orthorhombic Pd2PtLa2 (Immm, orthorhombic), (001) surface plane, 4.0 Å film by PBEsol => density of states within about 0.2 eV of the Fermi level 0.974 states/eV per atom